Computed values

compound & symmetry & method & remark & result \\
\hline
BiNa2SbSe4 & P2/m & LMBJ & doubtful & reciprocal of the direction-averaged inverse hole effective mass 1.002 m_0 \\
H2AlCoO4 & Cm & optPBE-vdW & doubtful & reciprocal of the direction-averaged inverse hole effective mass 4.705 m_0 \\
HfGeO4 & Cmmm & GGA-PBEsol & - & reciprocal of the direction-averaged inverse hole effective mass 1.647 m_0; Voigt–Reuss–Hill shear modulus 114.2 GPa; VRH Young's modulus 293.4 GPa; isotropic Poisson ratio (VRH) 0.284; isotropic aggregate V_P 6.905 km/s \\
AlAsGa3Sb3 & Pmm2 & r²SCAN & - & reciprocal of the direction-averaged inverse hole effective mass 0.108 m_0 \\
Cl6Cs2KRh & Fm-3m & TASK & - & reciprocal of the direction-averaged inverse hole effective mass 4.975 m_0 \\
MgSe3Zn2 & P63mc & OFR2 & - & reciprocal of the direction-averaged inverse hole effective mass 0.364 m_0 \\
Ca2MgS3 & P-3m1 & GLLB-SC & - & reciprocal of the direction-averaged inverse hole effective mass 0.645 m_0 \\
Al4AsSb3 & I-42m & LDA & - & reciprocal of the direction-averaged inverse hole effective mass 0.196 m_0; highest Γ-point phonon frequency of the simulation cell 357.1 1/cm \\
AlAs4BGaIn & Pm & r²SCAN & doubtful & reciprocal of the direction-averaged inverse hole effective mass 0.149 m_0 \\
CdF4Rb2 & I4/mmm & WC & - & reciprocal of the direction-averaged inverse hole effective mass 0.987 m_0 \\
BeCdTe4Zn2 & R3m & r²SCAN & - & reciprocal of the direction-averaged inverse hole effective mass 0.311 m_0 \\
Cs2TaOBr3Cl2 & Fmm2 & LDA & - & reciprocal of the direction-averaged inverse hole effective mass 0.840 m_0; energy of mixing ΔE_mix (reference states: Cs2TaOCl5 and Cs2TaOBr5, both in space group I4mm) 1.612 meV per atom \\